{"compound": "amorphous Si3N4 with 4.3×10¹⁴ cm⁻² NH2 and 4.3×10¹⁴ cm⁻² NH", "system": "reaction N-H* + Ru(EtCp)2 → N-Ru(EtCp)* + EtCpH (Ru(EtCp)2 = bis(ethylcyclopentadienyl)ruthenium) at a full inhibitor layer of acetic acid (bound by AcOH + NH2* → C2H3O2* + NH3; 4.3 per nm²), less one molecule per cell,, 1.16 nm² slab cell, gas phase at 10 Pa", "method": "transition-state theory on r²SCAN+rVV10", "remark": "not checked against measurements; a spectator ligand has slipped on or left its metal; an unconfirmed saddle; its edge-sharing tetrahedra may be unusually reactive; one patch of a glass that a learned potential made; the separated products may be too high; the slab has a lower form; with estimated vibrations", "log10 of the net rate per site in s⁻¹ at 150 °C, ignoring competing reactions": -27.3, "log10 of the net rate per site in s⁻¹ at 250 °C, ignoring competing reactions": -22.3, "log10 of the net rate per site in s⁻¹ at 350 °C, ignoring competing reactions": -18.9}
{"compound": "methylated amorphous SiO2 as a model for SiOCH, with 2.8 Si–CH3 nm⁻² and 1.4 OH nm⁻²", "system": "reaction O-H* + Ru(tmm)(CO)3 → O-Ru(CO)3(tmm·H)* (Ru(tmm)(CO)3 = tricarbonyl(trimethylenemethane)ruthenium) at a full inhibitor layer of acetic acid (bound by AcOH + OH* → C2H3O2* + H2O; 0.7 per nm²), 1.45 nm² slab cell, gas phase at 10 Pa", "method": "transition-state theory on ωB97M-V//r²SCAN+rVV10", "remark": "not checked against measurements; one patch of a glass that a learned potential made; the product can fall back, so it assumes a further step that takes 1 s; the slab may have a lower form; with estimated vibrations", "log10 of the net rate per site in s⁻¹ at 150 °C, ignoring competing reactions": -27.1, "log10 of the net rate per site in s⁻¹ at 250 °C, ignoring competing reactions": -24.2, "log10 of the net rate per site in s⁻¹ at 350 °C, ignoring competing reactions": -22.5}
{"compound": "non-crystalline HfO2 with 6.7 surface OH groups per square nanometer", "system": "reaction OH* + SiMe3(NHSiMe3) → hmds* + H2O (SiMe3(NHSiMe3) = hexamethyldisilazane), 1.19 nm² slab cell, gas phase at 10 Pa", "method": "transition-state theory on optB88-vdW//r²SCAN+rVV10", "remark": "r2SCAN+rVV10 missed its lab check on sticking probabilities; one patch of a glass that a learned potential made; with estimated vibrations", "log10 of the net rate per site in s⁻¹ at 150 °C, ignoring competing reactions": -9.0, "log10 of the net rate per site in s⁻¹ at 250 °C, ignoring competing reactions": -7.6, "log10 of the net rate per site in s⁻¹ at 350 °C, ignoring competing reactions": -6.6, "log10 of the net rate per site in s⁻¹ at 450 °C, ignoring competing reactions": -5.9}
{"compound": "clean tungsten (110) surface", "system": "reaction [C2H5O]* + HfI4 → I* + [C2H5O]HfI3 at a full inhibitor layer of ethanol (bound by EtOH → C2H5O* + ½ H2; 6.7 per nm²), less one molecule per cell,, 1.48 nm² slab cell, gas phase at 10 Pa", "method": "transition-state theory on optB88-vdW//r²SCAN+rVV10", "remark": "not checked against measurements; a lower path may exist; from a constrained structure, not a true saddle; the reference layer relaxed to a lower form; the separated products may be too high; the top may be a constrained point on the way into the layer; with estimated vibrations", "log10 of the net rate per site in s⁻¹ at 150 °C, ignoring competing reactions": -19.9, "log10 of the net rate per site in s⁻¹ at 250 °C, ignoring competing reactions": -16.4, "log10 of the net rate per site in s⁻¹ at 350 °C, ignoring competing reactions": -13.9}
{"compound": "(2×2) oxygen-covered Ru(0001) surface (¼ ML in threefold hcp sites)", "system": "reaction H2 → H* + H* (on the surface's metal atoms), 1.01 nm² slab cell, gas phase at 10 Pa", "method": "transition-state theory on r²SCAN+rVV10", "remark": "this method missed its lab check on barriers; assumes that the H is carried off", "log10 of the net rate per site in s⁻¹ at 150 °C, ignoring competing reactions": 5.3, "log10 of the net rate per site in s⁻¹ at 250 °C, ignoring competing reactions": 5.2, "log10 of the net rate per site in s⁻¹ at 350 °C, ignoring competing reactions": 5.2, "log10 of the net rate per site in s⁻¹ at 450 °C, ignoring competing reactions": 5.1}